DFT results

baddeleyite (zirconia), silicon atom occupying a zirconium lattice site complexed with a gallium atom occupying a zirconium lattice site, charge -1 by r2SCAN meta-GGA (remark: such values missed their lab check) -> initial-state O 1s binding-energy shift from the perfect crystal (one atom 6.0 Å from the defect's centre) -0.37 eV
zircon-type hafnium silicate, hydrogen interstitial defect complexed with a silicon-on-hafnium antisite defect, charge -1 by r2SCAN meta-GGA (remark: such values missed their lab check) -> initial-state O 1s binding-energy shift from the perfect crystal (one atom 2.5 Å from the defect's centre) -1.02 eV, initial-state O 1s binding-energy shift from the perfect crystal (one atom 2.6 Å from the defect's centre) -1.35 eV